First-principles data

* symmetric Σ5 [001] tilt grain boundary on the (310) plane of CsCl-type RuAl containing W in place of Ru, with 1.18 solute atoms per square nanometre: GGA-PBEsol (remark: not checked against measurements) segregation energy from the same sort of site in bulk RuAl (negative if bound) (most stable site) -1.29 eV